Q: What does GGA-PBEsol give for rock salt InN [Fm-3m]?
A: The enthalpy of formation is 0.17 eV atom⁻¹.
When InN (P63mc) is measured, the formation enthalpy is -4.2 kcal/mol (298 K).

Task: estimate the GGA-PBEsol result for a (10-10) film of NbN (about 8 Å thick).
Answer: electronic DOS in a window of about ±0.2 eV centered on the Fermi energy 0.474 states/eV per atom